gaseous GeMe3(SiCl3), name: trimethyl(trichlorosilyl)germane
functional: ωB97M-V//ωB97X-D3(BJ)
vacated-MO fraction outside the free atoms' occupied AO shells (vertical ionization): 4 %
√⟨r²⟩ of the orbital emptied upon vertical ionization: 2.3 angstrom

individual K atom on a free-standing 1H-WSe<sub>2</sub> monolayer in which O occupies one Se site of the upper Se plane
functional: r2SCAN+rVV10
remark: this method missed its lab check
depth of the deepest binding site below the free-atom energy (positive if bound): 1.79 eV
saddle-point energy for permeation relative to the free atom: 6.29 eV
energy change on moving one K atom from the bulk to its most stable site: -0.87 eV
formation energy of the pass-through transition state, referenced to bulk K: 7.21 eV
most favourable site energy, adatom on the perfect sheet taken as zero: -0.57 eV
energy at the top of the pass-through path measured from the adatom state on the pristine monolayer: 7.51 eV

gas-phase ion-pair formation e⁻ + IrCp(CO) → IrCp⁻ + CO⁺ + e⁻
functional: r2SCAN-D4//ωB97X-D3(BJ)
remark: not checked against measurements; a ground state's spin is unsure
0 K thermochemical limit for the reaction: 15.94 eV

Al<sub>2</sub>O<sub>3</sub>-covered, arsenic-terminated In<sub>0.5</sub>Ga<sub>0.5</sub>As(001), Ga atom (bonded to 3 As at 2.57 to 2.81 Å; 2.7 Å from the defect's centre; 2.4 Å into the In0.5Ga0.5As from the interface) at O on As's site with added H (charge 0; 4.4 Å into the In0.5Ga0.5As from the interface) in a stack
functional: HSE06 ΔSCF
remark: atoms' shifts narrowly missed their lab check; one small model of the interface; the alloy is an ordered stand-in
Ga 2p XPS peak shift towards higher binding energy from the mean peak position inside defect-free In<sub>0.5</sub>Ga<sub>0.5</sub>As: -0.44 eV

bare CoSi2(111), ending in a Si-Co-Si trilayer, O atom (in C4CoO4; bonded to C; O-C 1.18 Å) of reacted Co2(CO)8 (split into 2 × C4CoO4 (on Co and Si)), coverage 0.91 per nm²
functional: RPBE ΔSCF on r2SCAN+rVV10 geometries
remark: its lab check passed, but had no case like this; other products may be lower
O 1s XPS peak position on a Fermi-referenced binding-energy scale calibrated with one measured line: 531.00 eV

InGaZnO<sub>4</sub> (amorphous, quench rate = 3 K/ps), O atom (neighbours Ga at 1.87 Å (which has 4 O), Zn at 1.97 Å (4 O), In at 2.07 Å (4 O); 3.95 Å from the defect) at an O vacancy holding two H (charge +1; as H2; the missing O was bonded to 1 In, 1 Ga and 1 Zn; nearest metals In at 2.1 Å, Zn at 2.4 Å, Zn at 2.9 Å, Ga at 3.0 Å and Ga at 3.2 Å)
functional: HSE06 on r2SCAN geometries
remark: a learned potential made the glass; it may ionize in a larger cell; this form is never the stable one in HSE06
s-channel spin population in the atom's projector augmented-wave sphere: 0.007 electrons
p contribution to the atom's net spin in its projector augmented-wave (PAW) sphere: 0.059 electrons

amorphous In-Zn oxide (In:Zn = 1:3), Zn atom (bonded to 5 O; 3.41 Å from the defect) at an O vacancy holding one H (charge -1; as H on metal; the missing O was bonded to 1 In and 3 Zn; nearest metals Zn at 1.5 Å, Zn at 1.7 Å, Zn at 1.8 Å, Zn at 2.6 Å and Zn at 2.9 Å)
functional: LAK on r2SCAN geometries
remark: such values missed their lab check; a learned potential made the glass; metals trap two of the electrons, and in HSE06 such forms are almost never as stable as charge +1
nuclear quadrupole coupling constant C_Q of ⁶⁷Zn: 10.2 MHz

substitutional nitrogen impurity (N_O) in amorphous Ga<sub>2</sub>O<sub>3</sub>, Ga–O bond distances of 1.83, 1.93 and 1.95 Å at this oxygen site before the defect is introduced
functional: hybrid DFT (HSE06)
remark: a learned potential made the glass; not checked against measurements, and a related check on crystals missed; one site in one model
transition level (1+/1-) above E<sub>v</sub>: 2.04 eV

gas-phase dissociative ionization e⁻ + GeMe(OH)3 → GeMe(OH)2 + OH⁺ + 2 e⁻
functional: B2GP-PLYP-D3(BJ)//ωB97X-D3(BJ)
remark: not checked against measurements
0 K thermochemical limit for the reaction: 17.49 eV

extra Cu atom in porous organosilicate glass (SiCOH) with two methyl groups to three Si, q = 0, ensemble mean over amorphous models, lowest-energy site in each
functional: DFT (r2SCAN)
remark: this method missed its lab check; the glass is a bond-switching model
shortest interatomic distance from Cu: 2.09 angstrom

In adatom on free-standing graphene with a H-passivated six-atom pore (one ring missing), one H on each of the 6 rim atoms, transition-state structure for through-plane migration across the sheet
functional: r2SCAN+rVV10
sheet deformation energy: 1.58 eV

gas-phase bond fission of HNO yielding NH + O
functional: B2GP-PLYP-D3(BJ)//ωB97X-D3(BJ)
remark: not checked against measurements
bond strength (BDE, 0 K): 4.86 eV

polar orthorhombic (Pca21) HfO2 with Ba on 3.12% of the cation sites and compensating vacancies on 1.56% of the O sites, (111) film at -3% biaxial strain, one quasi-random Hf31BaO63 cell, single domain, axis 1 the long one and 3 along the polarization as counted from fluorite
functional: r2SCAN+rVV10
remark: not checked against measurements
stiffness matrix element C44: 98 GPa
stiffness matrix element C55: 105 GPa
stiffness matrix element C66: 139 GPa

single Fe atom on freestanding 1H-phase WS<sub>2</sub> monolayer with both S atoms removed from each of two neighbouring columns, at its adsorption site
functional: r2SCAN+rVV10
q<sub>Bader</sub>(Fe): 0.40 e
Fe magnetic moment (Hirshfeld): 3.12 μB
total magnetic moment: 4 μB
shortest Fe-W distance: 2.48 angstrom
shortest Fe-S distance: 2.50 angstrom

bare W(110) surface, Cl atom (bonded to Si, and to W of the surface; one of 3 alike) of intact adsorbed SiHCl3, adsorption density 0.88 nm⁻²
functional: PBEsol ΔSCF on r2SCAN+rVV10 geometries
remark: its lab check passed, but had no case like this; at best metastable, as a reacted form is lower
Cl 2p3/2 XPS peak position on a Fermi-referenced binding-energy scale calibrated with one measured line: 200.70 eV

dihafnium silicide (I4/mcm), N in an interstitial position
functional: r2SCAN + defect scattering theory
remark: not checked against measurements
direction-averaged residual resistivity per atomic percent in the dilute limit: 64.2 μΩ cm per at.%
Δρ<sub>0</sub>,a/c in the dilute limit: 82.9 μΩ cm per at.%
Δρ<sub>0</sub>,c per at.% in the dilute limit: 27.0 μΩ cm per at.%